DFT results

one He atom on free-standing monolayer 1H-WS2 with a vacancy of one W and three of its S neighbours (cut from the upper face) (at the maximum of the minimum-energy path through the sheet) was studied in HSE06-D3(BJ) on r²SCAN+rVV10 geometries (remark: the defect has reconstructed, with an atom moved to another site), where its theoretical electronic bandgap at the Gamma point (periodic sheet, 77 atoms) equals 0.81 eV.

Within HSE06-D3(BJ) on r²SCAN+rVV10 geometries, one N₂ molecule on free-standing monolayer 1H-WS₂ with two S vacancies, one in each face at the closest possible separation (dissociated, with chemical bonding to the sheet) (remark: one such state, which may not be the lowest) is found to have a theoretical electronic bandgap at the Gamma point (periodic sheet, 79 atoms) of 2.11 eV.

Within r²SCAN+rVV10, one O atom on suspended 1H-WSe₂ monolayer with a closest-spaced top–bottom pair of Se vacancies (landing-site geometry) is found to have a theoretical electronic bandgap at the Gamma point (periodic sheet, 79 atoms) of 1.36 eV.

one F atom on free-standing monolayer 1H-WS2 with one S vacancy in the upper face (where it lands from below) was studied in r²SCAN+rVV10, where its theoretical electronic bandgap at the Gamma point (periodic sheet, 80 atoms) equals 0.52 eV.

one CO₂ molecule on free-standing monolayer h-BN with a 13-atom hole of the three rings about one B, singly H-terminated at all 9 rim atoms (at its physisorption site) was studied in HSE06-D3(BJ) on r²SCAN+rVV10 geometries, where its theoretical electronic bandgap at the Gamma point (periodic sheet, 92 atoms) equals 5.51 eV.

Within HSE06-D3(BJ) on r²SCAN+rVV10 geometries, single S atom on free-standing 1L h-BN with a 5-7-7-5 Stone–Wales defect (the relaxed defect's two sides differ, and one is called the upper, at its deepest site) (remark: bonds of the sheet break open; new bonds form within the sheet; the atom heals the defect) is found to have a theoretical electronic bandgap at the Gamma point (periodic sheet, 72 atoms) of 4.45 eV.

a single H₂ molecule on suspended 1H-MoTe₂ monolayer with one upper-face Te vacancy (V_Te) (at the physisorption minimum on the top side) was studied in r²SCAN+rVV10 (remark: the molecule can also react with the sheet), where its theoretical electronic bandgap at the Gamma point (periodic sheet, 62 atoms) equals 0.97 eV.

Within HSE06-D3(BJ) on r²SCAN+rVV10 geometries, a single C atom on a pristine freestanding h-BN monolayer (at the maximum of the minimum-energy path through the sheet) (remark: bonds of the sheet break open) is found to have a theoretical electronic bandgap at the Gamma point (periodic sheet, 72 atoms) of 2.32 eV.